[DFT (PBE)] NiFe (R-3m), (11-20) surface, 4.9 Å film (remark: doubtful: it includes the strain energy of another functional's geometry): surface formation energy = 2.6 J/m^2
[DFT (PBE)] YScInN3 (Imm2), (010) surface, 9.5 Å film: surface formation energy = 0.9 J/m^2
[DFT (PBEsol)] (110) VAuZn₂ surface (P4/mmm), 5.8 Å thick film: surface formation energy = 1.5 J/m^2
[revPBE] rock-salt SnP (Fm-3m), (001) surface, 22.4 Å film (remark: doubtful: it includes the strain energy of another functional's geometry): surface formation energy = 0.3 J/m^2
[DFT (PBEsol)] (112̄0) Al₃NPAs surface (P3m1), 7.3 Å thick film: surface formation energy = 0.4 J/m^2
[DFT (PBEsol)] (001) TaW₂ surface (Fmmm), 6.8 Å thick film: surface formation energy = 3.6 J/m^2
[DFT (PBEsol)] (101̄0) TiTaN₂ surface (P3̄m1), 5.1 Å thick film (remark: doubtful: it includes the strain energy of another functional's geometry): surface formation energy = 2.1 J/m^2
[DFT (PBE)] (010) Ta₂O₅ surface (Cmmm), 6.6 Å thick film: surface formation energy = 0.6 J/m^2
[WC] (001) B20 RuGe surface (P2₁3), 4.8 Å thick film (remark: doubtful: it includes the strain energy of another functional's geometry): surface formation energy = 1.4 J/m^2
[DFT (PBE)] (001) rutile GeO₂ surface, 7.3 Å thick film: surface formation energy = 2.0 J/m^2
[PET-OMat-S (machine-learned potential)] (112̄0) hcp Ni surface, 7.5 Å thick film: surface formation energy = 2.4 J/m^2 [measured: Ni (Fm-3m): mean surface energy = 1.94 J/m² (at melting point, in vacuum, zero creep)]
[DFT (PBE)] (110) zinc blende AlP surface (F4̄3m), 5.8 Å thick film (remark: doubtful: it includes the strain energy of another functional's geometry): surface formation energy = 1.0 J/m^2
[MACE-MPA-0 (machine-learned potential)] (110) cubic InP surface (F4̄3m), 12.5 Å thick film: surface formation energy = 0.6 J/m^2 [measured: surface energy = 0.86 J/m² ((110) face, fracture surface energy)]
[LAK] (0001) β-Sn₃N₄ surface, 6.9 Å thick film (remark: doubtful: it includes the strain energy of another functional's geometry): surface formation energy = 1.8 J/m^2
[r2SCAN meta-GGA] (112̄0) MgCdZnO₃ surface (P3m1), 9.4 Å thick film (remark: doubtful: it includes the strain energy of another functional's geometry): surface formation energy = 1.6 J/m^2
[r2SCAN meta-GGA] (112̄0) CdHgSeTe surface (P3m1), 11.4 Å thick film (remark: doubtful: it includes the strain energy of another functional's geometry): surface formation energy = 0.2 J/m^2
[MACE-MPA-0 (machine-learned potential)] (100) MnFeB₂ surface (Pmn2₁), 8.9 Å thick film: surface formation energy = 2.8 J/m^2
[DFT (PBE)] (010) ordered Hf₀.₅Ti₁.₅N surface (Amm2), 10.4 Å thick film (remark: doubtful: it includes the strain energy of another functional's geometry): surface formation energy = 2.2 J/m^2
[DFT (PBEsol)] Al2O3 (R-3), (11-20) surface, 9.6 Å film: surface formation energy = 1.9 J/m^2 [measured: Al2O3 (phase not stated): mean surface energy = 0.905 J/m² (polycrystal)]
[DFT (PBEsol)] (110) ordered Ta₀.₅Nb₀.₅C surface (P4/mmm), 6.7 Å thick film: surface formation energy = 1.8 J/m^2
[DFT-LDA] (100) ordered In₀.₂₅Al₀.₇₅As surface (I4/mmm), 10.7 Å thick film (remark: doubtful: it includes the strain energy of another functional's geometry): surface formation energy = 0.5 J/m^2
[DFT (PBEsol)] (001) alpha-PbO2-type SnO₂ surface, 7.9 Å thick film: surface formation energy = 1.6 J/m^2
[AM05] Pb2SnSe2Te (Imm2), (010) surface, 6.2 Å film (remark: doubtful: it includes the strain energy of another functional's geometry): surface formation energy = 0.1 J/m^2
[r2SCAN+D3(BJ)] (010) In₂GaAl₃P₃As₃ surface (Cm), 18.2 Å thick film (remark: doubtful: it includes the strain energy of another functional's geometry): surface formation energy = 1.0 J/m^2